DFT results

When RuPt in R-3m (+1% biaxial strain in the (0001) plane, other dimensions held) is calculated with LDA (VWN), the calculated band gap is 0.0 eV. We ran r2SCANh on Sr2Sn2O5Te in I422 (at 2 GPa) (remark: doubtful: the k-points may have missed a band edge, or a crossing of bands) and found that its calculated band gap is 0.2 eV. When cubic SrCoO3 (no spin) is calculated with PBE (remark: doubtful), the density of states within about 0.4 eV of the Fermi level is 1.278 states/eV per atom. When Sc2Bi2As3Br3 in C2/m is calculated with WC (remark: doubtful: it includes the strain energy of another functional's geometry), the formation energy is -0.9 eV per atom. When IrPd3Si4 in Pm is calculated with LDA, the volume is 14 Å³ per atom. When Hf2W3N5 in R-3m (on the lattice of Hf2Nb3N5) is calculated with PBEsol (remark: doubtful), the density of states within about 0.2 eV of the Fermi level is 0.453 states/eV per atom. We ran PBEsol on Fe5Co3 in Im-3m (-3% biaxial strain in the (111) plane) and found that its magnetic moment is 2.3 μB per atom. We ran r2SCAN+rVV10 on B6N5As in Amm2 (remark: doubtful) and found that its density of states within about 0.4 eV of the Fermi level is 0.083 states/eV per atom.